We ran vdW-DF on Mg₂CdZr (P4/mmm) and found that its density of states within about 0.2 eV of the Fermi energy is 0.906 states/eV per atom and its average Fermi velocity is 3.406 10⁵ m/s. We ran PBEsol on Ca2Pd6B (Fm-3m) and found that its density of states within about 0.2 eV of the Fermi energy is 0.202 states/eV per atom, its G_Hill is 53.06 GPa, its E_VRH is 140.5 GPa, its elastic modulus C11 is 191.2 GPa, its elastic modulus C12 is 104.3 GPa and its elastic modulus C44 is 60.64 GPa. When Co₂Ir₃W (C2/m) (-2.25% [001] uniaxial strain) is calculated with r2SCAN, the density of states within about 0.2 eV of the Fermi energy is 0.903 states/eV per atom, the spin polarization near the Fermi level is -35.53 % and the largest on-site spin moment is 1.707 μB. We ran vdW-DF-cx on Bi₄Au₄Sr (I4/m) and found that its density of states within about 0.2 eV of the Fermi energy is 0.364 states/eV per atom. When gamma′-Co₃Al is calculated with PBEsol+SOC, the density of states within about 0.2 eV of the Fermi energy is 1.591 states/eV per atom, the largest on-site spin moment is 1.286 μB and the magnitude of the largest atomic orbital magnetic moment is 0.096 μB. We ran PBEsol on Fe (Fm-3m) (applied [001]–[110] shear of +3.6%) and found that its density of states within about 0.2 eV of the Fermi energy is 1.594 states/eV per atom, its average Fermi velocity is 3.828 10⁵ m/s, its spin polarization near the Fermi level is -8.20 %, its largest on-site spin moment is 0.494 μB, its E(ε) − E(0) is 11.25 meV per atom and its τ is 9.649 GPa. When unstrained Fe (γ (fcc)) is measured, the ordered moment is 0.7 μB (for Fe, precipitates in fcc copper, 1.5-4.6 K, neutron diffraction). We ran r2SCAN on Ag₄AuEr (F-43m) (remark: not the ground state) and found that its density of states within about 0.2 eV of the Fermi energy is 1.787 states/eV per atom, its spin polarization near the Fermi level is -69.12 % and its largest on-site spin moment is 2.556 μB. When AgCuCo₆ (Pmm2) (under an applied pressure of 2.5 GPa) is calculated with PBEsol, the density of states within about 0.2 eV of the Fermi energy is 0.989 states/eV per atom, the spin polarization near the Fermi level is -68.98 % and the largest on-site spin moment is 1.765 μB. When CuZr (Pm-3m) is calculated with WC, the density of states within about 0.2 eV of the Fermi energy is 1.346 states/eV per atom and the average Fermi velocity is 3.078 10⁵ m/s. When In₂AgBr₇ (R-3m) is calculated with PBEsol, the density of states within about 0.2 eV of the Fermi energy is 0.421 states/eV per atom. We ran LDA on CuSnSb2 (I-42d) (+1.5% biaxial strain in the (001) plane, other dimensions held) and found that its density of states within about 0.2 eV of the Fermi energy is 0.535 states/eV per atom. We ran HSE06 on ZnWV (P3m1) and found that its density of states within about 0.2 eV of the Fermi energy is 0.473 states/eV per atom and its average Fermi velocity is 3.772 10⁵ m/s. When Ti₂Ta (Fd-3m) is calculated with r2SCAN, the density of states within about 0.2 eV of the Fermi energy is 1.346 states/eV per atom, the spin polarization near the Fermi level is -13.84 %, the G_Hill is 12.57 GPa, the E_VRH is 36.60 GPa, the elastic modulus C11 is 182.7 GPa and the elastic modulus C12 is 117.4 GPa. When Cd₂Cr₄CAs (P-3m1) is calculated with LDA (remark: not the ground state; doubtful), the density of states within about 0.2 eV of the Fermi energy is 1.009 states/eV per atom. When Co₆RhRu₃ (P3m1) (+1.5% [1-100] uniaxial strain) is calculated with HSEsol (remark: doubtful), the density of states within about 0.2 eV of the Fermi energy is 0.465 states/eV per atom. When MoRu5 (Cmmm) is calculated with r2SCAN, the density of states within about 0.2 eV of the Fermi energy is 1.059 states/eV per atom, the G_Hill is 165.4 GPa, the E_VRH is 423.6 GPa, the Hill-averaged Poisson ratio is 0.280, the aggregate compressional wave velocity VP is 6.723 km s⁻¹ and the polycrystalline transverse sound velocity is 3.714 km s⁻¹. When Pt₄Mg₂B (Cmmm) (under an applied pressure of 6 GPa) is calculated with r2SCAN, the density of states within about 0.2 eV of the Fermi energy is 0.277 states/eV per atom. We ran r2SCAN on BiIn₂Au₂ (P3m1) and found that its density of states within about 0.2 eV of the Fermi energy is 0.407 states/eV per atom. When Rh₂NpGe₂ (I4/mmm) (+4.5% strain along [001], no Poisson relaxation) is calculated with r2SCAN, the density of states within about 0.2 eV of the Fermi energy is 0.444 states/eV per atom, the spin polarization near the Fermi level is 9.25 %, the largest on-site spin moment is 4.014 μB, the E(ε) − E(0) is 18.06 meV per atom and the uniaxial normal stress (compression negative) is 6.740 GPa. We ran PBEsol on Cu₂Ni₃Co (P3m1) (+1.2% [11-20] uniaxial strain) and found that its density of states within about 0.2 eV of the Fermi energy is 0.984 states/eV per atom, its spin polarization near the Fermi level is -62.36 %, its largest on-site spin moment is 1.668 μB, its E(ε) − E(0) is 1.176 meV per atom and its uniaxial normal stress (compression negative) is 2.901 GPa. When Sc₂SbTe (Pmmn) (fixed Sc₂SbSe cell) is calculated with optB88-vdW, the density of states within about 0.2 eV of the Fermi energy is 0.470 states/eV per atom. We ran AM05 on CoRhMnGe (F-43m) (+1% [111] uniaxial strain) and found that its density of states within about 0.2 eV of the Fermi energy is 0.307 states/eV per atom, its average Fermi velocity is 5.406 10⁵ m/s, its spin polarization near the Fermi level is 73.07 % and its largest on-site spin moment is 3.255 μB. We ran rev-vdW-DF2 on AlBaGe (P-6m2) and found that its density of states within about 0.2 eV of the Fermi energy is 0.544 states/eV per atom and its average Fermi velocity is 4.607 10⁵ m/s. When Ga₄Mn₂Sc (I4/mmm) is calculated with MS-B86bl, the density of states within about 0.2 eV of the Fermi energy is 0.585 states/eV per atom, the spin polarization near the Fermi level is -15.05 % and the largest on-site spin moment is 2.885 μB. We ran LDA+SOC on GaCu₂Mn (F-43m) and found that its density of states within about 0.2 eV of the Fermi energy is 0.475 states/eV per atom, its largest on-site spin moment is 3.044 μB and its magnitude of the largest atomic orbital magnetic moment is 0.006 μB. We ran revTPSS on AuSrO₂ (Cmmm) and found that its density of states within about 0.2 eV of the Fermi energy is 0.064 states/eV per atom. When Mo₂Si (P-31m) is calculated with vdW-DF3-opt1, the density of states within about 0.2 eV of the Fermi energy is 0.456 states/eV per atom. We ran LDA on Ga₂Co₂Ir₂MnHf (P-4m2) and found that its density of states within about 0.2 eV of the Fermi energy is 0.371 states/eV per atom, its spin polarization near the Fermi level is -12.81 %, its largest on-site spin moment is 2.922 μB and its orbital moment of the most magnetic element is 0.055 μB. We ran PBEsol on Cr₂Y₂C₃ (C2/m) (+2% biaxial strain in (001), no Poisson relaxation) and found that its density of states within about 0.2 eV of the Fermi energy is 0.677 states/eV per atom, its E(ε) − E(0) is 12.02 meV per atom and its mean in-plane stress (negative in compression) is 6.987 GPa. When AlNiPtRu (F-43m) is calculated with WC (remark: doubtful: the average over energy may be far from the value at the Fermi level itself, and can even change the other way), the density of states within about 0.2 eV of the Fermi energy is 1.433 states/eV per atom. When Cu₃HfZr₂ (P4/mmm) is calculated with LDA, the density of states within about 0.2 eV of the Fermi energy is 1.350 states/eV per atom. We ran r2SCAN+rVV10 on AuNb (P4/mmm) and found that its density of states within about 0.2 eV of the Fermi energy is 0.751 states/eV per atom and its average Fermi velocity is 5.728 10⁵ m/s.